Relaxed structures from a DFT study of an O vacancy near the interface of HfO2/SiO2 on Si(001) (model 2)

They can include metastable forms and reference structures, such as a clean host or a free molecule. Learned potentials proposed many of the starting structures, and made any amorphous part.

A periodic cell (H4Hf33O129Si122, charge +2), relaxed in r2SCAN:
288
Lattice="10.8885 0 0 0 10.8885 0 -0.2638 -0.329 39.0348" pbc="T T T"
O 8.006 8.049 0.186
O 2.783 8.1 0.285
O 2.735 2.619 0.363
Si 9.091 9.226 0.542
Si 7.497 1.717 0.598
Si 1.685 6.935 0.631
Si 9.085 3.524 0.722
Si 6.885 6.958 0.675
Si 3.89 9.228 0.741
Si 1.66 1.458 0.764
Si 3.788 3.776 0.823
Si 5.549 2.574 1.811
Si 10.826 8.08 1.76
Si 8.09 5.305 1.893
Si 10.847 2.578 1.971
Si 8.155 10.819 2.015
Si 2.658 5.357 2.108
Si 5.42 8.091 2.094
Si 2.747 10.766 2.069
Si 9.512 6.691 3.203
Si 4.177 1.261 3.296
Si 6.761 3.964 3.296
Si 1.276 9.387 3.273
Si 9.577 1.192 3.38
Si 1.262 3.98 3.367
Si 4.08 6.678 3.409
Si 6.763 9.495 3.385
Si 2.732 2.611 4.639
Si 8.164 8.053 4.63
Si 8.152 2.598 4.653
Si 5.427 5.287 4.72
Si 10.804 5.356 4.688
Si 2.657 8.052 4.672
Si 0.004 10.721 4.732
Si 5.412 10.806 4.762
Si 1.383 1.232 6.015
Si 9.475 3.965 6.035
Si 1.316 6.686 6.033
Si 6.799 6.685 6.01
Si 4.019 9.408 6.042
Si 6.802 1.268 6.06
Si 4.049 3.952 6.063
Si 9.501 9.379 6.056
Si -0.011 2.59 7.359
Si 5.432 2.608 7.424
Si 2.675 5.327 7.4
Si 8.124 5.324 7.401
Si -0.028 8.025 7.418
Si 5.403 8.026 7.371
Si 2.687 10.763 7.421
Si 8.135 10.761 7.404
Si 4.069 1.225 8.745
Si 9.51 1.241 8.735
Si 1.321 3.951 8.742
Si 6.764 9.377 8.734
Si 6.781 3.979 8.785
Si 4.04 6.684 8.761
Si 9.494 6.662 8.755
Si 1.32 9.395 8.774
Si 2.705 2.593 10.079
Si 8.185 2.622 10.124
Si -0.059 5.288 10.113
Si 5.393 5.325 10.135
Si 2.684 8.043 10.15
Si 8.127 8.018 10.104
Si 5.409 10.734 10.093
Si 10.808 10.731 10.113
Si 1.31 1.227 11.373
Si 6.809 1.206 11.385
Si 4.052 3.929 11.473
Si 1.274 6.655 11.456
Si 6.781 6.671 11.479
Si 4.063 9.413 11.503
Si 9.445 9.369 11.501
Si 9.519 3.973 11.562
Si 2.622 -0.088 12.773
Si 5.477 2.526 12.757
Si 0.063 2.554 12.831
Si 2.64 5.295 12.787
Si 5.478 8.068 12.849
Si 8.083 10.77 12.836
Si 8.079 5.318 12.919
Si 10.78 7.971 12.86
Si 9.537 1.198 14.122
Si 4.004 1.285 14.091
Si 4.074 6.643 14.052
Si 1.294 9.383 14.102
Si 6.756 3.837 14.235
Si 1.409 3.893 14.255
Si 9.372 6.711 14.343
Si 6.709 9.508 14.308
Si 5.001 4.931 15.324
Si 2.873 8.172 15.318
Si 3.43 3.15 15.439
Si 10.54 4.949 15.392
Si 8.39 2.66 15.537
Si 4.912 10.557 15.527
Si 10.684 10.553 15.461
Si 8.312 8.476 15.687
O 9.438 3.858 15.901
O 3.916 9.304 15.883
O 9.548 9.494 16.03
H 0.438 0.296 16.646
O 2.203 7.379 16.567
H 5.304 5.295 16.738
O 0.358 5.396 16.767
O 8.038 1.89 16.935
O 5.086 0.398 16.985
O 3.827 2.728 17.006
O 7.591 8.303 17.176
Si 1.22 6.514 17.482
Si 4.653 1.671 17.905
O 0.136 7.557 18.09
Si 7.599 1.437 18.428
O 2.103 5.641 18.526
O 7.61 10.682 18.502
O 6.08 2.034 18.626
Si 7.59 9.079 18.6
O 3.571 1.425 19.116
O 4.014 7.301 19.077
O 4.11 9.869 19.373
Si 10.422 7.908 19.526
O 6.356 8.539 19.538
O 8.862 8.48 19.469
O 8.624 1.996 19.552
Si 3.083 6.118 19.699
Si 4.767 8.483 19.866
Si 3.634 0.267 20.207
O 4.094 5.005 20.26
O 0.556 8.813 20.322
O 10.068 6.534 20.353
O 6.664 5.81 20.609
O 10.468 3.638 20.684
Si 9.645 2.231 20.807
O 10.709 0.965 20.879
O 2.068 6.597 20.887
O 2.253 -0.162 20.991
Si 5.395 5.037 21.225
Hf 8.194 6.853 21.289
O 4.622 0.64 21.415
O 4.254 8.342 21.421
O 5.668 3.515 21.666
Hf 1.989 8.472 21.694
Hf 0.073 5.216 21.809
Si 0.973 0.465 21.887
O 7.018 10.498 21.858
O 8.827 2.162 22.222
O 9.069 8.706 22.262
Si 5.643 0.193 22.542
O 9.048 5.643 22.462
O 6.77 7.902 22.516
Si 7.623 9.282 22.747
O 0.696 9.967 22.733
O 5.046 5.68 22.752
O 1.465 1.627 22.859
O 0.568 7.284 22.924
O 1.914 4.939 23.045
O 10.609 3.897 23.312
O 5.945 1.446 23.535
O 2.903 8.104 23.509
Hf 5.378 3.538 23.594
Hf 4.902 7.659 23.556
O 5.278 9.919 23.653
Hf 10.374 8.712 23.93
Hf 9 2.982 23.991
Hf 1.469 3.174 24.108
O 3.581 2.938 24.261
O 7.199 3.835 24.321
O 7.87 9.758 24.284
Hf 1.963 6.452 24.407
O 8.992 7.471 24.85
O 10.6 2.183 25.236
O 3.799 6.468 25.171
O 6.131 7.434 25.209
Hf 6.472 0.248 25.312
O 8.115 1.664 25.414
O 0.744 5.081 25.402
O -0.159 10.067 25.429
O 0.656 7.677 25.569
O 5.232 4.345 25.814
O 9.076 4.281 25.971
Hf 9.993 6.128 26.037
O 1.878 3.033 26.12
O 5.692 1.9 26.169
Hf 7.664 8.399 26.23
Hf 9.666 0.636 26.412
Hf 3.84 2.78 26.352
Hf 7.095 3.425 26.441
O 5.421 10.011 26.47
Hf 5.189 6.264 26.706
O 8.052 10.325 26.674
Hf 0.107 3.487 27.026
Hf 0.994 9.207 27.065
O 2.912 8.94 27.259
O 3.328 1.08 27.363
O 9.116 7.457 27.362
O 6.811 5.091 27.558
O 6.462 7.712 27.723
O 9.621 2.124 27.831
O 10.685 5.367 27.841
O -0.018 -0.136 27.948
O 3.796 3.686 28.166
O 3.848 6.357 28.222
Hf 4.368 10.269 28.188
O 7.097 2.591 28.442
O 0.751 7.884 28.545
O 1.011 2.567 28.55
O 6.417 10.28 29.049
Hf 2.915 2.107 29.173
Hf 9.976 6.843 29.211
Hf 2.693 7.894 29.355
O 2.477 10.028 29.421
Hf 7.108 4.424 29.507
O 4.562 8.619 29.54
O 4.545 0.958 29.567
Hf 10.562 1.303 29.602
Hf 6.474 8.149 29.692
O 8.908 5.179 29.781
Hf 6.521 1.207 29.86
Hf 4.079 5.009 29.864
O 6.031 6.112 29.957
O 8.651 8.258 29.997
O 5.447 3.394 30.233
O 8.519 0.719 30.299
O 2.664 3.662 30.531
O 1.654 1.313 30.571
O 2.774 6.266 30.598
O -0.135 10.413 30.769
O -0.151 6.306 30.985
O 10.555 2.743 31.132
O 1.791 8.324 31.264
Hf 8.913 9.915 31.275
Hf 1.904 10.276 31.344
O 7.687 3.604 31.399
Hf 9.743 4.55 31.601
O 6.883 9.227 31.575
O 3.802 10.452 32.008
O 5.912 1.179 32.142
Hf 1.667 2.803 32.079
O 4.818 5.037 32.115
Hf 5.867 3.284 32.305
Hf 1.504 6.554 32.306
O 3.772 2.351 32.412
O 0.835 4.571 32.546
O 5.238 7.611 32.598
Si 4.367 0.851 32.76
O 1.488 0.719 33.023
Si 6.201 8.832 33.007
Si 4.645 6.22 33.236
O 8.984 10.217 33.225
O 8.976 5.185 33.286
O 3.091 6.396 33.523
O 0.388 7.544 33.592
O 7.318 8.508 34.148
O 6.187 3.371 34.218
O 3.775 0.728 34.335
O 1.78 2.685 34.44
Si 2.171 1.035 34.469
O 5.643 5.915 34.47
Si 8.543 9.527 34.628
Si 9.237 5.009 34.866
O 10.261 3.744 35.054
Si -0.064 7.577 35.127
Si 6.291 4.619 35.221
O 9.835 8.846 35.322
O 9.94 6.287 35.534
Si 0.893 3.559 35.568
O 7.837 4.811 35.642
O 1.428 0.382 35.742
O 1.642 4.941 35.813
O 7.897 10.436 35.807
O 1.245 7.548 36.105
O 5.401 4.403 36.53
O 9.839 0.881 36.801
Si 1.905 6.222 36.78
O 0.882 2.632 36.887
Si 0.541 1.045 36.96
O 3.519 6.324 36.962
Si 8.538 0.005 37.229
Si 4.647 5.336 37.598
O 7.407 0.839 38.06
O 1.145 5.933 38.196
O 9.089 9.669 38.155
O 0.977 0.428 38.377
H 9.213 3.529 38.359
O 5.765 6.186 38.394
O 3.904 4.268 38.524
H 4.242 9.484 38.557

A periodic cell (H4Hf33O129Si122), relaxed in r2SCAN:
288
Lattice="10.8885 0 0 0 10.8885 0 -0.2638 -0.329 39.0348" pbc="T T T"
O 7.993 8.041 0.177
O 2.767 8.099 0.272
O 2.739 2.612 0.357
Si 9.078 9.22 0.539
Si 7.475 1.708 0.62
Si 1.674 6.924 0.603
Si 1.667 1.445 0.748
Si 9.07 3.512 0.723
Si 6.87 6.949 0.662
Si 3.878 9.219 0.739
Si 3.797 3.775 0.79
Si 10.818 8.07 1.739
Si 5.537 2.578 1.812
Si 10.847 2.564 1.949
Si 8.078 5.3 1.883
Si 8.15 10.808 2.018
Si 2.661 5.353 2.075
Si 5.413 8.082 2.084
Si 2.743 10.762 2.066
Si 9.504 6.687 3.196
Si 4.171 1.26 3.299
Si 1.263 3.975 3.346
Si 6.755 3.963 3.298
Si 1.269 9.377 3.266
Si 9.578 1.187 3.376
Si 4.071 6.67 3.4
Si 6.753 9.488 3.387
Si 2.725 2.612 4.629
Si 8.152 2.595 4.644
Si 8.159 8.05 4.622
Si 5.419 5.287 4.715
Si 10.805 5.35 4.669
Si 2.652 8.045 4.66
Si 0.003 10.717 4.725
Si 5.407 10.803 4.758
Si 1.38 1.231 6.012
Si 9.475 3.964 6.031
Si 1.311 6.683 6.028
Si 6.795 6.684 6.009
Si 4.012 9.404 6.04
Si 6.8 1.267 6.058
Si 4.043 3.951 6.062
Si 9.496 9.378 6.054
Si -0.013 2.591 7.353
Si 5.43 2.608 7.417
Si 2.672 5.328 7.394
Si 8.124 5.324 7.394
Si -0.031 8.024 7.41
Si 5.399 8.027 7.366
Si 2.684 10.763 7.416
Si 8.133 10.762 7.399
Si 4.067 1.227 8.746
Si 9.508 1.243 8.736
Si 1.319 3.953 8.742
Si 6.76 9.379 8.735
Si 6.778 3.982 8.785
Si 4.037 6.685 8.762
Si 9.489 6.665 8.755
Si 1.316 9.396 8.774
Si 2.705 2.597 10.077
Si 8.184 2.628 10.12
Si -0.06 5.293 10.109
Si 5.393 5.329 10.134
Si 2.683 8.048 10.147
Si 8.124 8.022 10.103
Si 5.408 10.737 10.091
Si 10.805 10.733 10.109
Si 1.309 1.229 11.374
Si 6.808 1.212 11.388
Si 4.052 3.934 11.478
Si 1.272 6.66 11.458
Si 6.778 6.678 11.488
Si 4.063 9.416 11.507
Si 9.443 9.374 11.506
Si 9.518 3.98 11.563
Si 2.625 -0.081 12.77
Si 5.479 2.532 12.758
Si 0.063 2.562 12.824
Si 2.641 5.303 12.789
Si 8.081 10.777 12.838
Si 8.083 5.328 12.922
Si 10.78 7.978 12.861
Si 5.473 8.074 12.858
Si 9.533 1.214 14.124
Si 4.006 1.292 14.097
Si 4.062 6.654 14.071
Si 1.297 9.391 14.103
Si 6.758 3.845 14.24
Si 1.406 3.901 14.255
Si 6.707 9.52 14.32
Si 9.374 6.724 14.357
Si 4.996 4.933 15.325
Si 2.863 8.187 15.34
Si 3.425 3.155 15.44
Si 10.552 4.966 15.397
Si 8.398 2.68 15.543
Si 4.912 10.571 15.538
Si 10.686 10.567 15.453
Si 8.312 8.494 15.698
O 9.445 3.879 15.911
O 3.914 9.318 15.894
O 9.555 9.508 16.03
H 0.447 0.312 16.634
O 2.181 7.425 16.603
H 5.3 5.291 16.741
O 0.394 5.403 16.765
O 8.05 1.914 16.945
O 5.081 0.413 16.998
O 3.822 2.736 17.009
O 7.592 8.337 17.188
Si 1.214 6.533 17.513
Si 4.656 1.69 17.919
O 0.101 7.536 18.13
Si 7.611 1.47 18.444
O 7.611 10.717 18.511
O 6.088 2.065 18.624
O 2.103 5.673 18.562
Si 7.59 9.11 18.618
O 3.582 1.465 19.14
O 3.979 7.363 19.101
O 4.113 9.919 19.403
O 8.871 8.541 19.474
O 6.341 8.572 19.531
O 8.637 2.043 19.559
Si 10.408 7.941 19.567
Si 3.073 6.172 19.739
Si 4.76 8.527 19.895
Si 3.63 0.31 20.241
O 4.109 5.078 20.29
O 0.574 8.84 20.327
O 10.053 6.583 20.425
O 10.479 3.722 20.671
O 6.693 5.85 20.662
Si 9.65 2.317 20.826
O 10.711 1.047 20.925
O 2.048 6.626 20.929
O 2.243 -0.113 21.01
Si 5.408 5.09 21.261
Hf 8.228 6.847 21.42
O 4.261 8.375 21.449
O 4.617 0.677 21.451
O 5.657 3.559 21.679
Hf 0.134 5.264 21.849
Hf 1.965 8.517 21.755
O 7.021 10.509 21.794
Si 0.977 0.525 21.924
O 8.81 2.281 22.225
O 9.107 8.698 22.256
Si 5.684 0.227 22.536
O 9.093 5.633 22.583
O 6.806 7.958 22.582
Si 7.684 9.344 22.721
O 5.071 5.727 22.785
O 0.681 10.023 22.753
O 1.51 1.667 22.889
O 0.569 7.36 22.98
O 1.952 5.014 23.096
O 10.689 3.884 23.265
O 6.018 1.486 23.511
Hf 5.396 3.557 23.617
Hf 4.924 7.689 23.608
O 2.927 8.166 23.552
O 5.352 9.968 23.672
Hf 9.027 3.103 24.004
Hf 10.368 8.804 24.047
Hf 1.512 3.227 24.139
O 8.033 9.936 24.19
O 3.613 2.899 24.265
O 7.201 3.895 24.334
Hf 1.957 6.53 24.476
O 8.964 7.619 24.96
O 10.65 2.276 25.238
O 3.818 6.478 25.172
Hf 6.582 0.289 25.274
O 6.149 7.442 25.258
O 8.175 1.731 25.381
O 0.71 5.145 25.402
O -0.003 10.162 25.495
O 0.641 7.747 25.62
O 5.226 4.316 25.839
O 9.083 4.363 25.964
O 1.926 3.144 26.148
Hf 9.976 6.233 26.095
O 5.744 1.872 26.177
Hf 3.863 2.712 26.35
Hf 9.731 0.71 26.397
Hf 7.553 8.453 26.401
O 5.602 9.939 26.429
Hf 7.119 3.449 26.482
O 8.138 10.376 26.643
Hf 5.188 6.241 26.738
Hf 0.122 3.574 27.036
O 3.28 0.959 27.239
O 3.034 8.781 27.198
Hf 1.133 9.356 27.212
O 8.986 7.42 27.465
O 6.807 5.111 27.574
O 9.616 2.205 27.795
O 6.337 7.707 27.822
O -0.181 5.433 27.857
O -0.021 -0.029 27.981
Hf 4.423 10.148 28.105
O 3.802 3.567 28.184
O 3.83 6.25 28.229
O 7.115 2.627 28.426
O 0.712 7.897 28.511
O 0.991 2.636 28.564
O 6.405 10.173 29.036
Hf 2.858 1.983 29.113
O 2.291 9.952 29.189
Hf 9.953 6.859 29.273
Hf 2.68 7.752 29.302
O 4.533 0.881 29.396
Hf 10.492 1.325 29.603
Hf 7.126 4.402 29.559
O 4.463 8.603 29.586
Hf 6.478 1.17 29.831
O 8.947 5.137 29.759
Hf 4.089 4.897 29.878
Hf 6.385 8.127 29.854
O 5.995 6.063 29.983
O 8.583 8.21 30.08
O 8.504 0.733 30.21
O 5.474 3.321 30.226
O 1.596 1.249 30.517
O 2.682 6.101 30.529
O 2.803 3.451 30.596
O 10.666 10.376 30.714
O -0.17 6.266 31.025
O 10.571 2.692 31.184
O 1.813 8.232 31.191
Hf 1.804 10.201 31.231
Hf 8.813 9.935 31.271
O 7.697 3.632 31.42
Hf 9.738 4.491 31.604
O 6.808 9.335 31.56
O 3.669 10.475 31.735
O 6.037 1.122 31.868
Hf 1.721 2.677 32.101
O 4.815 5.015 32.085
Hf 5.756 3.142 32.307
Hf 1.524 6.484 32.305
O 0.928 4.486 32.53
O 5.225 7.73 32.544
O 3.928 2.08 32.592
Si 4.517 0.414 32.837
O 1.382 0.616 32.959
Si 5.941 9.185 32.998
Si 4.713 6.287 33.145
O 8.975 10.225 33.213
O 9.045 5.144 33.306
O 3.149 6.424 33.472
O 0.382 7.478 33.582
O 7.079 8.762 34.13
O 6.203 3.348 34.192
O 3.609 0.35 34.333
Si 2.079 0.855 34.416
O 1.789 2.555 34.419
O 5.733 5.939 34.361
Si 8.438 9.546 34.594
Si 9.268 4.933 34.88
O 10.29 3.662 35.066
Si 6.312 4.631 35.143
Si -0.123 7.528 35.098
O 9.682 8.726 35.255
Si 0.939 3.484 35.536
O 7.851 4.757 35.629
O 9.971 6.198 35.568
O 1.251 0.291 35.693
O 1.667 4.887 35.782
O 7.941 10.508 35.809
O 1.197 7.521 36.083
O 5.389 4.465 36.445
Si 1.876 6.194 36.74
O 9.806 0.964 36.936
O 0.956 2.583 36.875
Si 0.523 1.02 36.964
O 3.487 6.323 36.954
Si 8.52 0.031 37.255
Si 4.637 5.339 37.553
O 7.356 0.82 38.087
O 1.135 5.911 38.173
O 9.072 9.67 38.156
O 1.017 0.392 38.363
H 9.186 3.521 38.359
O 5.744 6.182 38.382
O 3.934 4.231 38.475
H 4.237 9.478 38.559

A periodic cell (H4Hf33O129Si122, charge +2), relaxed in HSE06:
288
Lattice="10.8885 0 0 0 10.8885 0 -0.2638 -0.329 39.0348" pbc="T T T"
O 7.844 8.052 0.198
O 2.643 8.094 0.251
O 2.531 2.698 0.385
Si 7.196 1.664 0.65
Si 8.907 9.246 0.563
Si 1.538 6.949 0.652
Si 6.716 6.973 0.697
Si 3.717 9.249 0.737
Si 1.402 1.596 0.791
Si 8.819 3.483 0.758
Si 3.613 3.797 0.915
Si 10.66 8.092 1.751
Si 5.342 2.575 1.893
Si 7.891 5.306 1.916
Si 10.622 2.644 2.045
Si 2.519 10.807 1.991
Si 5.246 8.117 2.098
Si 7.984 10.822 2.051
Si 2.485 5.391 2.159
Si 9.348 6.694 3.205
Si 3.957 1.247 3.309
Si 6.587 3.973 3.342
Si 1.113 9.409 3.262
Si 9.401 1.201 3.42
Si 1.079 4.023 3.419
Si 3.929 6.705 3.438
Si 6.596 9.497 3.413
Si 8.013 8.06 4.635
Si 2.559 2.629 4.651
Si 7.993 2.614 4.679
Si 5.269 5.311 4.747
Si 10.64 5.398 4.722
Si 2.507 8.087 4.671
Si 10.744 10.732 4.738
Si 5.239 10.815 4.764
Si 1.238 1.237 6.03
Si 1.181 6.717 6.045
Si 6.666 6.692 6.028
Si 6.644 1.275 6.067
Si 3.9 3.96 6.076
Si 9.332 3.977 6.058
Si 3.876 9.416 6.062
Si 9.361 9.384 6.062
Si 5.301 2.625 7.426
Si 10.75 2.605 7.365
Si 2.545 5.348 7.4
Si 7.996 5.338 7.415
Si 5.278 8.04 7.375
Si 10.738 8.05 7.424
Si 2.559 10.78 7.429
Si 8.003 10.774 7.396
Si 3.957 1.235 8.749
Si 9.392 1.247 8.735
Si 1.211 3.96 8.745
Si 6.654 9.383 8.736
Si 6.665 3.984 8.795
Si 3.93 6.689 8.766
Si 9.389 6.671 8.755
Si 1.208 9.407 8.786
Si 2.611 2.61 10.075
Si 8.088 2.635 10.121
Si 5.294 5.336 10.135
Si 10.731 5.301 10.105
Si 8.037 8.032 10.094
Si 2.589 8.056 10.146
Si 5.312 10.749 10.084
Si 10.706 10.75 10.111
Si 1.227 1.237 11.369
Si 6.724 1.21 11.381
Si 1.193 6.655 11.447
Si 3.97 3.932 11.477
Si 6.713 6.671 11.467
Si 3.984 9.42 11.495
Si 9.362 9.376 11.498
Si 9.44 3.978 11.559
Si 2.555 -0.073 12.755
Si 8.012 -0.106 12.824
Si 5.413 2.537 12.751
Si 0.002 2.575 12.82
Si 2.566 5.3 12.778
Si 10.715 7.981 12.839
Si 5.426 8.077 12.816
Si 8.016 5.324 12.913
Si 4.032 6.644 14.006
Si 9.483 1.208 14.101
Si 3.955 1.282 14.081
Si 1.244 9.383 14.08
Si 6.71 3.834 14.236
Si 1.365 3.892 14.264
Si 9.338 6.705 14.33
Si 6.665 9.495 14.293
Si 4.946 4.934 15.294
Si 2.854 8.181 15.262
Si 3.401 3.137 15.434
Si 10.516 4.96 15.403
Si 10.64 10.561 15.424
Si 8.374 2.676 15.528
Si 4.886 10.552 15.492
Si 8.294 8.466 15.651
O 9.4 3.884 15.91
O 3.871 9.318 15.86
O 9.516 9.496 16.002
O 2.235 7.337 16.508
H 0.39 0.307 16.611
H 5.239 5.32 16.705
O 0.334 5.407 16.792
O 8.084 1.891 16.943
O 5.109 0.38 16.958
O 3.853 2.712 17.002
O 7.627 8.279 17.177
Si 1.279 6.49 17.446
Si 4.7 1.654 17.874
O 0.267 7.578 18.103
Si 7.654 1.417 18.418
O 2.204 5.626 18.473
O 7.689 10.662 18.509
O 6.129 1.993 18.614
Si 7.679 9.061 18.581
O 3.652 1.403 19.125
O 4.14 7.285 19.051
O 4.218 9.845 19.389
Si 10.524 7.903 19.518
O 8.954 8.452 19.462
O 8.68 1.954 19.568
Si 3.196 6.098 19.634
O 6.476 8.52 19.568
Si 4.884 8.458 19.858
Si 3.739 0.248 20.206
O 4.199 4.996 20.239
O 10.167 6.519 20.33
O 0.629 8.8 20.357
O 6.764 5.789 20.609
O 10.541 3.594 20.683
Si 9.716 2.187 20.803
O 2.191 6.59 20.825
O -0.093 0.933 20.901
O 2.355 10.697 20.985
Si 5.491 5.018 21.208
Hf 8.288 6.856 21.241
O 4.711 0.602 21.44
O 4.379 8.306 21.412
Hf 2.122 8.437 21.647
O 5.762 3.499 21.664
Hf 0.151 5.182 21.77
Si 1.081 0.435 21.88
O 7.114 10.49 21.923
O 8.926 2.134 22.236
O 9.161 8.711 22.279
O 9.153 5.647 22.416
O 6.884 7.884 22.532
Si 5.724 0.172 22.575
O 0.826 9.943 22.75
O 1.585 1.599 22.847
O 5.163 5.653 22.751
Si 7.718 9.264 22.785
O 0.716 7.228 22.866
O 2.027 4.884 22.995
O 10.706 3.892 23.326
O 3.041 8.053 23.47
O 6.02 1.424 23.575
Hf 5.505 3.547 23.586
Hf 5.041 7.641 23.573
O 5.366 9.904 23.697
Hf 10.521 8.639 23.858
Hf 9.112 2.949 24
Hf 1.585 3.15 24.082
O 3.715 2.981 24.291
O 7.31 3.798 24.345
Hf 2.148 6.403 24.339
O 7.937 9.718 24.336
O 9.118 7.391 24.806
O -0.167 2.127 25.233
O 3.976 6.472 25.172
Hf 6.569 0.243 25.339
O 6.298 7.46 25.253
O 8.219 1.624 25.427
O 0.92 5.039 25.372
O 0.816 7.597 25.443
O 10.693 9.937 25.449
O 5.376 4.343 25.896
O 9.216 4.227 25.959
Hf 10.183 6.061 25.954
O 2.006 3.009 26.101
O 5.795 1.878 26.231
Hf 7.918 8.402 26.209
Hf 9.773 0.611 26.408
Hf 3.963 2.805 26.373
Hf 7.239 3.406 26.499
O 5.543 9.971 26.535
Hf 5.406 6.263 26.726
O 8.113 10.342 26.735
Hf 0.269 3.435 27.039
Hf 0.773 8.959 27.099
O 9.691 7.682 27.214
O 3.327 1.09 27.33
O 2.757 8.927 27.268
O 6.994 5.08 27.612
O 6.844 7.638 27.742
O 9.822 2.082 27.812
O -0.113 5.331 27.783
O 0.047 -0.233 27.967
Hf 4.207 10.219 27.952
O 3.928 3.604 28.249
O 4.049 6.32 28.234
O 7.317 2.641 28.459
O 1.211 2.538 28.584
O 0.969 7.726 28.707
Hf 3.099 1.996 29.219
Hf 10.135 6.793 29.208
O 4.824 0.783 29.323
O 4.824 8.666 29.267
Hf 2.911 7.846 29.351
O 2.669 10.026 29.538
Hf -0.192 1.252 29.594
Hf 7.278 4.373 29.576
O 8.884 8.297 29.606
Hf 6.723 8.037 29.729
O 9.14 5.05 29.798
Hf 6.706 1.165 29.948
Hf 4.248 4.945 29.918
O 6.136 6.016 30.001
O 6.992 10.026 30.134
O 8.795 0.868 30.17
O 5.653 3.313 30.294
O 2.894 3.537 30.618
O 2.869 6.189 30.554
O 1.777 1.289 30.651
O -0.075 10.373 30.859
O -0.195 2.862 31.14
O -0.184 6.391 31.108
O 1.961 8.281 31.234
Hf 8.841 9.886 31.153
Hf 1.93 10.21 31.341
O 7.832 3.886 31.642
Hf 9.794 4.604 31.681
O 7.837 8.053 31.693
O 6.469 1.312 31.853
Hf 1.718 2.89 32.052
O 4.801 4.841 32.166
Hf 1.59 6.623 32.324
Hf 5.999 3.107 32.415
O 0.944 4.659 32.521
O 3.689 10.363 32.472
O 3.86 2.215 32.737
O 5.829 7.158 32.747
O 1.644 0.83 33.134
Si 7.395 7.369 33.066
O 8.768 10.236 33.135
Si 3.508 0.772 33.327
O 8.391 6.005 33.338
Si 4.741 6.061 33.252
O 3.257 6.597 33.381
O 0.473 7.528 33.674
O 1.325 2.834 34.433
O 6.326 3.214 34.36
O 7.653 8.244 34.376
O 9.975 4.284 34.505
Si 8.561 9.587 34.613
O 5.375 5.62 34.652
Si 1.632 1.239 34.756
O 3.21 0.849 34.938
Si 8.919 5.517 34.854
Si -0.032 7.784 35.179
O 10.026 9.17 35.214
Si 0.43 3.875 35.389
Si 6.199 4.442 35.382
O 9.765 6.633 35.604
O 7.696 4.996 35.723
O 1.342 5.12 35.719
O 0.603 0.648 35.775
O 7.769 10.398 35.775
O 1.221 7.66 36.204
O 0.095 3.002 36.692
O 5.373 4.205 36.721
Si 1.801 6.258 36.818
O 3.416 6.166 36.898
O 9.194 1.183 37.023
Si -0.132 1.422 37.042
Si 8.119 -0.003 37.295
Si 4.548 5.257 37.654
O 6.894 0.669 38.126
O 1.03 5.927 38.2
O 8.841 9.708 38.154
O 0.55 0.84 38.347
H 8.97 3.536 38.417
O 5.628 6.194 38.383
O 3.763 4.283 38.621
H 4.085 9.486 38.55
